1. fluorite-type NiSi2: DFT (r2SCAN) bulk modulus B0 162 GPa